Calculated properties

lead selenite (PbSeO<sub>3</sub>) [P2<sub>1</sub>/m] | HSE06@PBE | theoretical band gap 3.9 eV; vs observed: band gap = 3.17 eV
(0001) GaAlO<sub>3</sub> surface [R-3], 8.9 Å thick film | GGA-PBE | electron affinity 3.0 eV
PtZnGa<sub>8</sub>, thin film exposing the (010) face, film thickness ~12 Å, plane indexed on the ordered lattice, Al replacing the outermost Ga atoms | PW91 | work function 3.9 eV
ordered Ge<sub>1.5</sub>Si<sub>1.5</sub>N<sub>4</sub> [R3], neutral Ge vacancy (V<sub>Ge</sub>), 28-atom host supercell | GGA-PBEsol | mean outward shift of the defect site's first shell of neighbours 0.002 Å | largest shift of a host atom 0.124 Å
Mg<sub>3</sub>Cd<sub>2</sub>Be<sub>2</sub>ZnS<sub>8</sub> [P2] | GGA-PBEsol | formation energy -1.0 eV per atom
Hf<sub>3</sub>ZrTi<sub>2</sub>N<sub>6</sub> [P-1], substitutional vanadium impurity at the Ti site, 1 in every 4 substituted | DFT-LDA (remark: doubtful) | net spin moment of the cell 0.842 μB
In<sub>4</sub>AlGaSe<sub>3</sub>S<sub>3</sub> [Cm] | r2SCAN+D3(BJ) | electron effective mass 0.31 electron masses
gamma-TiAl [P4/mmm], (101) surface, 9.2 Å film | DFT-LDA (remark: doubtful: it includes the strain energy of another functional's geometry) | surface energy 2.0 J/m²